DFT results

We ran transition-state theory on HSE06-D3(BJ)//r²SCAN+rVV10 on 1-hexyne adsorbed on amorphous SiO2 with 4.1×10¹⁴ OH/cm² (1.45 nm² cell) (remark: not checked against measurements; one patch of a glass that a learned potential made; the slab has a lower form) and found that its Arrhenius activation energy of molecular desorption (250 °C) is 0.91 eV, its log10 of the rate constant of molecular desorption in s⁻¹ (150 °C) is 6.4, its log10 of the rate constant of molecular desorption in s⁻¹ (250 °C) is 8.5, its log10 of the rate constant of molecular desorption in s⁻¹ (350 °C) is 9.9 and its log10 of the rate constant of molecular desorption in s⁻¹ (450 °C) is 10.9.
We ran r²SCAN on an O atom (bonded to 2 Ga and 1 Zn; 3.67 Å from the defect) at an O vacancy (charge 0; the missing O was bonded to 1 In, 1 Ga and 1 Zn; nearest metals Ga at 1.6 Å, Zn at 1.6 Å, In at 2.0 Å, In at 3.5 Å and Ga at 3.6 Å) in a-InGaZnO (In:Ga:Zn = 2:1:2) (remark: not checked against measurements; a learned potential made the glass; with the core hole its sign may differ) and found that its initial-state O 1s binding-energy shift (relative to its element's mean in the defect-free film) is 0.12 eV and its initial-state O 1s binding-energy shift (relative to the same atom without the defect) is -0.05 eV.
We ran HSE on SrGaSn [P63/mmc] (r2SCAN structure) and found that its product ρλ of resistivity and mean free path (constant mean free path, along a) is 103 ×10⁻¹⁶ Ω m², its product ρλ of resistivity and mean free path (constant mean free path, along c) is 50.2 ×10⁻¹⁶ Ω m² and its product ρλ of resistivity and mean free path (constant mean free path, from the conductivity's mean over directions) is 76.1 ×10⁻¹⁶ Ω m².
We ran HSE on a C interstitial defect (C_i) in 2H-WSe2 (with the pure elements as reservoirs) (remark: a lower state may be missing; not checked against measurements) and found that its formation energy with Fermi level in mid gap is 3.73 eV, its most stable charge with Fermi level in mid gap is 0.00 e, its formation energy with Fermi level at valence band top (charge 0) is 3.73 eV, its formation energy with Fermi level at valence band top (charge -1) is 4.54 eV and its formation energy with Fermi level at valence band top (charge -2) is 5.72 eV.
We ran ωB97X-D3(BJ) on an intermediate complex in the gas-phase conversion of PtCl2(CO)2 and SiH2Cl2 into Pt(SiHCl2)Cl(CO)2 and HCl (singlet, whose only reacting bonds are the old Pt-Cl and the new Pt-Si) and found that its entropy at 298 K and 1 bar relative to the separated reactants is -163.1 J/(mol K), its Pt-H distance (additional bond between the two reactants) is 1.55 Å, its Pt-H Mayer bond order (additional bond between the two reactants) is 0.79, its Cl-Si distance (shorter additional bond between the two reactants) is 2.97 Å, its Cl-Si Mayer bond order (shorter additional bond between the two reactants) is 0.14 and its Cl-Si distance (longer additional bond between the two reactants) is 4.77 Å.
When the reaction H(surface) + HBr(g) → Br(surface) + H2(g) on silicon (100)-(2×1) with a single hydrogen on each dimer atom, after 5.1 H per nm² are replaced by bromine (1.18 nm² cell) is calculated with r²SCAN+rVV10 (remark: this method missed its lab check on metals), the mean reaction energy (from zero up to this coverage) is -0.89 eV and the mean reaction energy (from 3.4 per nm² up to this coverage) is -0.83 eV.
When a two-atom system of uncharged Zn and Tc in free space (lowest electronic state found, head-on collision, by centre-of-mass energy) is calculated with scalar-relativistic Hartree-Fock (remark: not checked against measurements), the distance of closest approach (at 3 eV) is 2.037 Å, the distance of closest approach (at 10 eV) is 1.684 Å, the distance of closest approach (at 30 eV) is 1.384 Å, the distance of closest approach (at 100 eV) is 1.076 Å, the distance of closest approach (at 300 eV) is 0.828 Å and the distance of closest approach (at 1000 eV) is 0.610 Å.
When the reaction SiCl4(g) + H* → SiCl3* + HCl(g) (exchange with a surface group; the two bonds swap partners) at a surface Ge atom next to Si on hydrogen-covered silicon (001) 2×1 surface (2.36 nm² cell) is calculated with HSE06-D3(BJ)//r²SCAN+rVV10 (remark: not checked against measurements), the adsorption energy before reaction (negative if bound) is -0.44 eV and the reaction energy (from the separated reactants to the separated products) is 0.03 eV.